First-principles data

## CsLiS (P63/mmc), (11-20) surface, 8.5 Å film
PBEsol results
CBM depth below vacuum: 1.56 eV